First-principles data

rhombohedral ZnSiN₂ (R3m), -1% biaxial strain in the (10-10) plane / r²SCAN+rVV10 / calculated Eg^dir 1.171 eV
RuPt (P4/mmm) / MACE-MPA-0 (machine-learned potential) / frequency of the lowest Γ-point optical mode (negative values denote imaginary frequencies) 143.0 1/cm
orthorhombic ordered Nb₀.₂₅Ta₀.₇₅ (Immm), at 8 GPa / BLYP / density of states within about 0.2 eV of the Fermi energy 1.402 states/eV per atom / mean magnitude of the group velocity on the Fermi surface 4.512 10⁵ m/s
ZrNbN2 (Pmmn) / r²SCAN+D3(BJ) / density of states within about 0.2 eV of the Fermi energy 0.395 states/eV per atom
tetragonal intermetallic ScCu₂Ga (P4/mmm) / PET-OMAD-S (machine-learned potential) / elastic stiffness coefficient c44 33.46 GPa / ν_VRH 0.376 / polycrystalline longitudinal elastic wave velocity vl 4.389 km s⁻¹ / polycrystalline transverse sound velocity 1.955 km s⁻¹ / ΘD (elastic) 266.8 K
monoclinic lutetium silver sulfide LuAgS₂ (C2) / DFT (PBEsol) / bulk modulus B0 77 GPa
orthorhombic Al₃PAsSb (C222) / r2SCAN meta-GGA / frequency of the lowest Γ-point optical mode (negative values denote imaginary frequencies) 81.29 1/cm / orientation-averaged phonon thermal conductivity at 300 K 30.87 W/mK / directionally averaged lattice thermal conductivity at 300 K without isotope scattering 31.39 W/mK
trigonal ordered WSe₁.₂₅Te₀.₇₅ (P3m1) / r²SCAN+rVV10 (remark: doubtful) / hole conductivity effective mass (directional harmonic mean) 1.161 mₑ
trigonal rubidium lithium zinc oxide RbLiZnO₂ (P3m1) / DFT (PBEsol) / hole conductivity effective mass (directional harmonic mean) 1.330 mₑ / shear modulus (VRH average) 42.60 GPa / Hill-averaged Young's modulus 107.1 GPa / elastic stiffness coefficient c11 128.7 GPa / elastic stiffness coefficient c12 46.26 GPa
tetragonal intermetallic PdCuZn₂ (P4/mmm) / r2SCAN meta-GGA / volume per atom 13.2 Å^3/atom
Ba8ZnCd3 (C2/m) / HISS / volume per atom 47.5 Å^3/atom
monoclinic calcium cadmium gallium nitride CaCd₂Ga₂N₄ (Cm) / DFT (PBEsol) / bulk modulus B0 121 GPa
orthorhombic intermetallic LaCoNiGa₅ (Imm2) / SG4 / density of states within about 0.4 eV of the Fermi energy 0.425 states/eV per atom
triclinic PCl₂Br (P1) / rVV10 / volume per atom 30.0 Å^3/atom
orthorhombic intermetallic CsZn₂ (Imma), on the lattice of CsHg2 / DFT-LDA / density of states within about 0.2 eV of the Fermi energy 0.539 states/eV per atom
orthorhombic Sc₂S₂Te (Immm), +1.5% biaxial strain in the (100) plane / mBJ / calculated Eg^dir 1.727 eV